Calculated properties

second transition state in the aqueous cleavage of the Zn-O bond of Zn(OH)(H2O)2-OZn(OH)(H2O)2 (a cluster model of an oxide of In, Ga, Zn or Sn, such as IGZO or ITO) by H2PO4⁻, 3 further explicit waters, etchant at 1 mol/L, a path on which the metal first binds the new group; at this point: H transfer by B3LYP-D4/C-PCM => r(Zn–O_leaving) 2.261 Å, imaginary frequency magnitude 471 cm⁻¹